DFT results

an O vacancy near the interface of amorphous HfO2 on amorphous InGaZn4O7, 0.9 Å into the amorphous InGaZn4O7 from interface 2, at a site bonded to 1 Hf + 1 In + 2 Zn | hybrid DFT (HSE06) (remark: one site in one model) | net spin moment (charge state +1) 1 μB | shortest distance across the vacancy, Zn-In (charge state +1) 3.08 Å | largest Hirshfeld spin of one atom, on In (charge state +1) 0.30 μB
interstitial H near the interface of a-SiO2 on a-InGaZnO4 (interface model 2), 5.0 Å from interface 2 in a-SiO2, bonded to 1 O for q = +1 and to 1 Si for q = -1 | hybrid DFT (HSE06) (remark: one site in one model) | net spin moment (charge state -1) 0.00 μB | length of the H atom's shortest bond, to Si (charge state -1) 1.457 Å | intrinsic atomic orbital (IAO) charge of the H atom (charge state -1) -0.18 e
Mn-for-Zr substitution in a freestanding 1T-phase ZrSe2 monolayer | hybrid DFT (HSE06) (remark: such sites, shapes and spins missed their lab check) | net spin moment (charge 0) 3 μB | distance from the Mn atom to its nearest neighbour, Se (charge 0) 2.56 Å | Bader charge of the Mn atom (charge 0) 1.19 e | net spin moment (charge -1) 4 μB | distance from the Mn atom to its nearest neighbour, Se (charge -1) 2.56 Å | Bader charge of the Mn atom (charge -1) 1.21 e
an O vacancy near the interface of amorphous Al2O3 on amorphous InGaZnO4, 1.6 Å into the amorphous InGaZnO4 from interface 2, at a site bonded to 2 In + 2 Zn | hybrid DFT (HSE06) (remark: one site in one model) | net spin moment (charge state 0) 0.00 μB | shortest distance across the vacancy, Zn-Zn (charge state 0) 2.75 Å
an O vacancy near the interface of amorphous ZrO2 on amorphous Al2O3, 2.0 Å into the amorphous Al2O3 from interface 2, at a site bonded to 3 Al + 1 Zr | hybrid DFT (HSE06) (remark: one site in one model) | net spin moment (charge state +1) 1 μB | shortest distance across the vacancy, Al-Al (charge state +1) 2.83 Å | largest Hirshfeld spin of one atom, on Zr (charge state +1) 0.28 μB
atomic silicon (one atom) on a freestanding monolayer h-BN nanosheet with a single N-site vacancy, the relaxed defect's two sides differ, and one is called the upper, where it lands from below | RPBE-D3(0) on r2SCAN+rVV10 geometries | net spin moment 1 μB
near-interface V_N, Si3N4 on the polar faces of GaN, 1.2 Å into amorphous Si3N4 from interface 1 (Ga face, (0001), of GaN), site bonded to 1 Ga + 2 Si | hybrid DFT (HSE06) (remark: one site in one model) | net spin moment (charge state +3) 0.00 μB | shortest distance across the vacancy, Si-Ga (charge state +3) 3.67 Å
Ge on B's site beside an adatom of H in free-standing monolayer h-BN | hybrid DFT (HSE06) (remark: such sites, shapes and spins missed their lab check) | net spin moment (charge +1) 1 μB | distance from the Ge atom to its nearest neighbour, N (charge +1) 1.79 Å | Bader charge of the Ge atom (charge +1) 1.61 e | distance from the H atom to its nearest neighbour, N (charge +1) 1.02 Å | Bader charge of the H atom (charge +1) 0.43 e | net spin moment (charge 0) 0.0 μB
substitutional Fe–S vacancy complex, with Fe at the Mo site, in freestanding monolayer 2H-MoS2 | hybrid DFT (HSE06) (remark: may be a broken-symmetry spin state; such sites, shapes and spins missed their lab check) | net spin moment (charge +1) 1 μB
Se-for-S substitution in a freestanding 1T-phase PtS2 monolayer | hybrid DFT (HSE06) (remark: such sites, shapes and spins missed their lab check) | net spin moment (charge +1) 1 μB | distance from the Se atom to its nearest neighbour, Pt (charge +1) 2.48 Å | Bader charge of the Se atom (charge +1) 0.03 e | net spin moment (charge 0) 0.0 μB | distance from the Se atom to its nearest neighbour, Pt (charge 0) 2.48 Å | Bader charge of the Se atom (charge 0) -0.03 e
interstitial H near the interface of SiO2 on the polar faces of 4H-SiC (model 3), 5.0 Å into the 4H-SiC from interface 1, the Si face, (0001), of 4H-SiC against SiO2, bonded to 1 C + 1 Si at charge +1, bonded to 4 Si at charge -1 | hybrid DFT (HSE06) (remark: one site in one model; its depth differs with its charge) | net spin moment (charge state -1) 0.00 μB | length of the H atom's shortest bond, to Si (charge state -1) 1.793 Å | intrinsic atomic orbital (IAO) charge of the H atom (charge state -1) -0.31 e
O vacancy decorated with 2 F atoms near the amorphous Al2O3/amorphous In3GaZn2O8 interface, d_int = 0.4 Å (in a-In3GaZn2O8, from interface #1) | hybrid DFT (HSE06) (remark: one site in one model) | net spin moment (charge state 0) 0.00 μB
single Cu interstitial in silicon-rich amorphous SiN:H with 13% H content, net charge +1, mean of per-cell minimum-energy sites | DFT (r2SCAN) (remark: the glass is a bond-switching model) | net spin moment 0 μB
aluminum on the zinc site with added hydrogen near the interface of a-Al2O3 on a-InGaZn4O7, d_int = 6.7 Å (in a-InGaZn4O7, from interface #1) | hybrid DFT (HSE06) (remark: one site in one model) | net spin moment (charge state +2) 0.00 μB
interstitial H near the interface of SiO2 on Si(110), 3.4 Å into the Si from interface 2, bonded to 2 Si at charge +1, bonded to 1 Si at charge -1 | hybrid DFT (HSE06) (remark: one site in one model; its depth differs with its charge) | net spin moment (charge state -1) 0.00 μB | length of the H atom's shortest bond, to Si (charge state -1) 1.653 Å | intrinsic atomic orbital (IAO) charge of the H atom (charge state -1) -0.24 e
Ge vacancy near the SiO2/Si0.75Ge0.25(001) interface (Si0.75Ge0.25 strained to Si), d_int = 7.7 Å in Si0.75Ge0.25 (interface #1), 1NN shell: 1 Ge, 3 Si | hybrid DFT (HSE06) (remark: one site in one model) | net spin moment (charge state 0) 0.00 μB | shortest distance across the vacancy, Si-Ge (charge state 0) 2.86 Å
titanium substituting for molybdenum next to one hydrogen adatom in free-standing monolayer 2H-MoTe2 | hybrid DFT (HSE06) (remark: the same atoms are lower as another defect; the spin is unsure; may be a broken-symmetry spin state; such sites, shapes and spins missed their lab check) | net spin moment (charge +1) 0.0 μB
Se vacancy with added N near the interface of amorphous HfO2 on monolayer WSe2, 1L-WSe2 side of interface 1, defect-interface separation 1.6 Å | HSE06+D3(BJ) (remark: one site in one model) | net spin moment (charge state +1) 0.00 μB | length of the N atom's shortest bond, to W (charge state +1) 1.964 Å | intrinsic atomic orbital (IAO) charge of the N atom (charge state +1) -0.64 e
Se-site CH substitutional in a freestanding trigonal-prismatic (2H) MoSe2 monolayer | hybrid DFT (HSE06) (remark: such sites, shapes and spins missed their lab check) | net spin moment (charge 0) 1 μB | net spin moment (charge -1) 0.0 μB
interstitial-type H defect near the boundary of non-crystalline HfO2 on non-crystalline SiO2, 2.3 Å from interface 2 in a-SiO2, bonded to 1 O for q = +1 and to 1 Si for q = -1 | hybrid DFT (HSE06) (remark: one site in one model; the H stays a proton, with its electrons on the stack's own atoms) | net spin moment (charge state 0) 1 μB | length of the H atom's shortest bond, to O (charge state 0) 0.964 Å | intrinsic atomic orbital (IAO) charge of the H atom (charge state 0) 0.43 e | largest Hirshfeld spin of one atom, on Si (charge state 0) 0.49 μB
gallium dangling bond back-bonded to three nitrogen atoms near the interface of Al2O3 with the (0001) surface of Al0.25Ga0.75N, 0.8 Å deep in Al0.25Ga0.75N, interface 1, Ga-face (0001) Al0.25Ga0.75N/Al2O3 | hybrid DFT (HSE06) (remark: one site in one model) | net spin moment (charge state 0) 1 μB | length of the Ga atom's shortest bond, to N (charge state 0) 1.991 Å | intrinsic atomic orbital (IAO) charge of the Ga atom (charge state 0) 0.59 e | largest Hirshfeld spin of one atom, on Ga (charge state 0) 0.47 μB
O-for-Se substitution in a freestanding 1T-phase PtSe2 monolayer | hybrid DFT (HSE06) (remark: such sites, shapes and spins missed their lab check) | net spin moment (charge 0) 0.0 μB | distance from the O atom to its nearest neighbour, Pt (charge 0) 2.16 Å | Bader charge of the O atom (charge 0) -0.91 e | net spin moment (charge -1) 1 μB | distance from the O atom to its nearest neighbour, Pt (charge -1) 2.19 Å | Bader charge of the O atom (charge -1) -0.89 e
an O vacancy with added 2 H near the interface of amorphous HfO2 on amorphous In3GaZn2O8, 6.4 Å into the amorphous In3GaZn2O8 from interface 1 | hybrid DFT (HSE06) (remark: one site in one model; the passivant doesn't stay bonded at the defect) | net spin moment (charge state +4) 0.00 μB
an N vacancy near the interface of Si3N4 on Si(001), 0.2 Å into the amorphous Si3N4 from interface 2, at a site bonded to 3 Si | hybrid DFT (HSE06) (remark: one site in one model) | net spin moment (charge state +2) 1 μB | shortest distance across the vacancy, Si-Si (charge state +2) 3.66 Å | largest Hirshfeld spin of one atom, on Si (charge state +2) 0.52 μB
dangling bond on an N atom bonded to three Ga, near SiO2/polar-GaN interfaces, 1.0 Å deep in GaN, interface 2, N-face (000-1) GaN/SiO2 | hybrid DFT (HSE06) (remark: one site in one model) | net spin moment (charge state -1) 0.00 μB | length of the N atom's shortest bond, to Ga (charge state -1) 1.836 Å | intrinsic atomic orbital (IAO) charge of the N atom (charge state -1) -0.92 e
atomic oxygen (one atom) on a freestanding monolayer h-BN nanosheet with a single N-site vacancy, TS for traversing the defect, its two faces distinct once relaxed, one named upper by convention | RPBE-D3(0) on r2SCAN+rVV10 geometries | net spin moment 1 μB
free-standing pristine monolayer 1H-TaS2, in a periodic sheet of 48 atoms | rev-vdW-DF2 | net spin moment 0.00 μB | radius of the widest straight channel through the sheet (to the nuclei) 1.91 Å
As on Ga's site near the interface of Al2O3 on As-terminated In0.5Ga0.5As(001), 8.4 Å into the In0.5Ga0.5As from interface 2, the lower As-terminated (001) face of In0.5Ga0.5As against Al2O3, at a site bonded to 4 As | hybrid DFT (HSE06) (remark: one site in one model) | net spin moment (charge state +2) 0.00 μB | length of the As atom's shortest bond, to As (charge state +2) 2.475 Å | intrinsic atomic orbital (IAO) charge of the As atom (charge state +2) 0.33 e
interstitial H near the interface of amorphous Al2O3 on amorphous SiO2, 2.5 Å into the amorphous Al2O3 from interface 2, bonded to 1 O at charge +1, bonded to 2 Al at charge -1 | hybrid DFT (HSE06) (remark: one site in one model) | net spin moment (charge state 0) 1 μB | length of the H atom's shortest bond, to O (charge state 0) 1.284 Å | intrinsic atomic orbital (IAO) charge of the H atom (charge state 0) 0.09 e | largest Hirshfeld spin of one atom, on H (charge state 0) 0.25 μB
oxygen vacancy with incorporated hydrogen near the interface between amorphous HfO2 and the amorphous InGa3Zn2O8 beneath it, d_int = 1.4 Å (in a-InGa3Zn2O8, from interface #1) | hybrid DFT (HSE06) (remark: one site in one model; the passivant doesn't stay bonded at the defect) | net spin moment (charge state +2) 1 μB | length of the H atom's shortest bond, to O (charge state +2) 0.965 Å | intrinsic atomic orbital (IAO) charge of the H atom (charge state +2) 0.38 e | largest Hirshfeld spin of one atom, on Ga (charge state +2) 0.30 μB